Calculated properties

DFT (r2SCAN) gives TiVMn2 (P4/mmm) an absorptive part of the interband relative permittivity at 3 eV of 18 and an absorptive part of the interband relative permittivity at 5 eV of 11. DFT (r2SCAN) predicts that Ag1 Ba1 Pt1 Sr1 (F-43m) has an absorptive part of the interband relative permittivity at 3 eV of 9.2 and an absorptive part of the interband relative permittivity at 5 eV of 3.0. r²SCAN+rVV10 predicts that As2 Se1 Zr1 (P4mm) has an absorptive part of the interband relative permittivity at 3 eV of 12 and an absorptive part of the interband relative permittivity at 5 eV of 9.5. DFT (r2SCAN) predicts that DyVB4 (Pbam) has an absorptive part of the interband relative permittivity at 3 eV of 13 and an absorptive part of the interband relative permittivity at 5 eV of 9.5. DFT (r2SCAN) gives Hf6BSb2 (P-62m) an absorptive part of the interband relative permittivity at 0.5 eV of 38, an absorptive part of the interband relative permittivity at 0.75 eV of 28, an absorptive part of the interband relative permittivity at 1 eV of 27, an absorptive part of the interband relative permittivity at 1.25 eV of 31, an absorptive part of the interband relative permittivity at 1.5 eV of 34 and an absorptive part of the interband relative permittivity at 2 eV of 24. DFT (r2SCAN) gives Pt2 Ta1 (Cmcm) an absorptive part of the interband relative permittivity at 3 eV of 26 and an absorptive part of the interband relative permittivity at 5 eV of 13. DFT (r2SCAN) gives Ir1 Rh1 Sr2 Zn6 (R-3m) an absorptive part of the interband relative permittivity at 0.5 eV of 42, an absorptive part of the interband relative permittivity at 0.75 eV of 25, an absorptive part of the interband relative permittivity at 1 eV of 17, an absorptive part of the interband relative permittivity at 1.25 eV of 16, an absorptive part of the interband relative permittivity at 1.5 eV of 11 and an absorptive part of the interband relative permittivity at 2 eV of 9.7. DFT (r2SCAN) gives Au1 Ba3 Pt1 (C2/m) an absorptive part of the interband relative permittivity at 3 eV of 6.9 and an absorptive part of the interband relative permittivity at 5 eV of 4.9. DFT (r2SCAN) predicts that Mg2Cu2Al3 (C2/m) has an absorptive part of the interband relative permittivity at 3 eV of 17 and an absorptive part of the interband relative permittivity at 5 eV of 3.6. DFT (r2SCAN) predicts that Cs1 O1 S2 V2 (P4/mmm) has an absorptive part of the interband relative permittivity at 0.5 eV of 0.01, an absorptive part of the interband relative permittivity at 0.75 eV of 0.01, an absorptive part of the interband relative permittivity at 1 eV of 0.01, an absorptive part of the interband relative permittivity at 1.25 eV of 0.01, an absorptive part of the interband relative permittivity at 1.5 eV of 0.02 and an absorptive part of the interband relative permittivity at 2 eV of 0.80. DFT (r2SCAN) gives Ac1 Au1 Mg2 (Cmcm) an absorptive part of the interband relative permittivity at 0.5 eV of 56, an absorptive part of the interband relative permittivity at 0.75 eV of 46, an absorptive part of the interband relative permittivity at 1 eV of 32, an absorptive part of the interband relative permittivity at 1.25 eV of 27, an absorptive part of the interband relative permittivity at 1.5 eV of 28 and an absorptive part of the interband relative permittivity at 2 eV of 25. DFT (r2SCAN) predicts that Mo1 Nb2 Ti4 (P-1) has an absorptive part of the interband relative permittivity at 0.5 eV of 124, an absorptive part of the interband relative permittivity at 0.75 eV of 78, an absorptive part of the interband relative permittivity at 1 eV of 53, an absorptive part of the interband relative permittivity at 1.25 eV of 39, an absorptive part of the interband relative permittivity at 1.5 eV of 30 and an absorptive part of the interband relative permittivity at 2 eV of 21. DFT (r2SCAN) predicts that Ag6 Al1 F8 (P-3m1) has an absorptive part of the interband relative permittivity at 3 eV of 1.5 and an absorptive part of the interband relative permittivity at 5 eV of 0.82. DFT (r2SCAN) predicts that B2 C2 Ca1 (P4/mbm) has an absorptive part of the interband relative permittivity at 3 eV of 4.2 and an absorptive part of the interband relative permittivity at 5 eV of 2.9. DFT (r2SCAN) gives In7 Sn1 (Fm-3m) an absorptive part of the interband relative permittivity at 3 eV of 5.0 and an absorptive part of the interband relative permittivity at 5 eV of 0.98. DFT (r2SCAN) gives B1 Co4 Y1 (P6/mmm) an absorptive part of the interband relative permittivity at 0.5 eV of 73, an absorptive part of the interband relative permittivity at 0.75 eV of 56, an absorptive part of the interband relative permittivity at 1 eV of 48, an absorptive part of the interband relative permittivity at 1.25 eV of 36, an absorptive part of the interband relative permittivity at 1.5 eV of 31 and an absorptive part of the interband relative permittivity at 2 eV of 21. DFT (r2SCAN) gives Al3 Ga8 Zn2 (Cmmm) an absorptive part of the interband relative permittivity at 3 eV of 10 and an absorptive part of the interband relative permittivity at 5 eV of 2.3. DFT (r2SCAN) gives Ca3 La1 Rh2 (C2/m) an absorptive part of the interband relative permittivity at 0.5 eV of 66, an absorptive part of the interband relative permittivity at 0.75 eV of 42, an absorptive part of the interband relative permittivity at 1 eV of 29, an absorptive part of the interband relative permittivity at 1.25 eV of 21, an absorptive part of the interband relative permittivity at 1.5 eV of 20 and an absorptive part of the interband relative permittivity at 2 eV of 15. DFT (r2SCAN) predicts that Au5 La6 Zn1 (Immm) has an absorptive part of the interband relative permittivity at 0.5 eV of 59, an absorptive part of the interband relative permittivity at 0.75 eV of 34, an absorptive part of the interband relative permittivity at 1 eV of 26, an absorptive part of the interband relative permittivity at 1.25 eV of 20, an absorptive part of the interband relative permittivity at 1.5 eV of 17 and an absorptive part of the interband relative permittivity at 2 eV of 18. DFT (r2SCAN) predicts that Ba2 Sr1 Zn6 (P6/mmm) has an absorptive part of the interband relative permittivity at 0.5 eV of 57, an absorptive part of the interband relative permittivity at 0.75 eV of 39, an absorptive part of the interband relative permittivity at 1 eV of 32, an absorptive part of the interband relative permittivity at 1.25 eV of 22, an absorptive part of the interband relative permittivity at 1.5 eV of 15 and an absorptive part of the interband relative permittivity at 2 eV of 7.6. DFT (r2SCAN) predicts that Hf3 N8 Ta1 Zr4 (R-3m) has an absorptive part of the interband relative permittivity at 3 eV of 1.2 and an absorptive part of the interband relative permittivity at 5 eV of 3.0. DFT (r2SCAN) predicts that B2 Nb2 Ru5 Ta1 (P4/mbm) has an absorptive part of the interband relative permittivity at 0.5 eV of 2.4, an absorptive part of the interband relative permittivity at 0.75 eV of 4.4, an absorptive part of the interband relative permittivity at 1 eV of 13, an absorptive part of the interband relative permittivity at 1.25 eV of 23, an absorptive part of the interband relative permittivity at 1.5 eV of 25 and an absorptive part of the interband relative permittivity at 2 eV of 30. DFT (r2SCAN) gives Hf1 Ni6 Si4 (P-6m2) an absorptive part of the interband relative permittivity at 3 eV of 13 and an absorptive part of the interband relative permittivity at 5 eV of 10. DFT (r2SCAN) gives Al1 Ni1 Y3 (Pnma) an absorptive part of the interband relative permittivity at 0.5 eV of 53, an absorptive part of the interband relative permittivity at 0.75 eV of 48, an absorptive part of the interband relative permittivity at 1 eV of 46, an absorptive part of the interband relative permittivity at 1.25 eV of 32, an absorptive part of the interband relative permittivity at 1.5 eV of 23 and an absorptive part of the interband relative permittivity at 2 eV of 16. DFT (r2SCAN) predicts that Ag6 Al5 Zn1 (C2/m) has an absorptive part of the interband relative permittivity at 3 eV of 13 and an absorptive part of the interband relative permittivity at 5 eV of 2.6. DFT (r2SCAN) gives TiNi2Au (Pmmn) an absorptive part of the interband relative permittivity at 0.5 eV of 40, an absorptive part of the interband relative permittivity at 0.75 eV of 36, an absorptive part of the interband relative permittivity at 1 eV of 33, an absorptive part of the interband relative permittivity at 1.25 eV of 34, an absorptive part of the interband relative permittivity at 1.5 eV of 31 and an absorptive part of the interband relative permittivity at 2 eV of 30. r²SCAN+rVV10 predicts that Pd1 Sb1 Te1 (P2_1/c) has an absorptive part of the interband relative permittivity at 0.5 eV of 58, an absorptive part of the interband relative permittivity at 0.75 eV of 31, an absorptive part of the interband relative permittivity at 1 eV of 23, an absorptive part of the interband relative permittivity at 1.25 eV of 22, an absorptive part of the interband relative permittivity at 1.5 eV of 22 and an absorptive part of the interband relative permittivity at 2 eV of 23. DFT (r2SCAN) gives ScRhPdSb (F-43m) an absorptive part of the interband relative permittivity at 3 eV of 11 and an absorptive part of the interband relative permittivity at 5 eV of 9.3. DFT (r2SCAN) gives Ni7AsP2 (I4/mmm) an absorptive part of the interband relative permittivity at 3 eV of 9.9 and an absorptive part of the interband relative permittivity at 5 eV of 6.0. DFT (r2SCAN) gives Nb2 Ta2 Tc1 (I4/mmm) an absorptive part of the interband relative permittivity at 3 eV of 22 and an absorptive part of the interband relative permittivity at 5 eV of 19. DFT (r2SCAN) gives C2 Ga1 Nb4 Si1 (P-6m2) an absorptive part of the interband relative permittivity at 0.5 eV of 34, an absorptive part of the interband relative permittivity at 0.75 eV of 46, an absorptive part of the interband relative permittivity at 1 eV of 41, an absorptive part of the interband relative permittivity at 1.25 eV of 32, an absorptive part of the interband relative permittivity at 1.5 eV of 24 and an absorptive part of the interband relative permittivity at 2 eV of 21. r²SCAN+rVV10 gives AgTe2S (Cm) an absorptive part of the interband relative permittivity at 0.5 eV of 8.5, an absorptive part of the interband relative permittivity at 0.75 eV of 18, an absorptive part of the interband relative permittivity at 1 eV of 26, an absorptive part of the interband relative permittivity at 1.25 eV of 29, an absorptive part of the interband relative permittivity at 1.5 eV of 30 and an absorptive part of the interband relative permittivity at 2 eV of 20.